{"formula": "CaAuSb", "case": "(10-10)-oriented slab, about 8 Å thick, with Ag for the outermost Au", "xc": "HSE06", "electron affinity [eV]": 3.74}
{"formula": "AuAlClBr3", "case": "I_{Br} (site 2 of 3) in a sheet, 1 in 18", "xc": "r2SCAN", "remark": "doubtful", "electron affinity [eV]": 3.31}